First-principles data

Compound & System & Method & Remark & Onset of the O K-edge absorption (where the cross-section reaches 0.25 Mb) [eV] & Centroid of the O K-edge absorption (over 528 to 548 eV) [eV] & Peak energy of the O K-edge absorption (1st of 3 peaks) [eV] & Peak energy of the O K-edge absorption (2nd of 3 peaks) [eV] & Peak energy of the O K-edge absorption (3rd of 3 peaks) [eV] \\
\hline
amorphous form of InGaZnO$_{4}$ & O atom (neighbours Ga at 1.91 Å (which has 4 O), Ga at 1.96 Å (5 O), Ga at 1.97 Å (3 O), In at 2.47 Å (6 O); 3.25 Å from the defect) at an O vacancy (charge 0; the missing O was bonded to 1 Ga and 3 Zn; nearest metals Ga at 1.5 Å, Zn at 1.5 Å, Zn at 2.6 Å, Zn at 2.7 Å and Ga at 3.6 Å), 1 eV broadening, energy scale calibrated to ZnO's measured peak & LAK with a full core hole on r2SCAN geometries & such values missed their lab check; a learned potential made the glass & 532.54 & 538.84 & 535.0 & 537.5 & 539.2 \\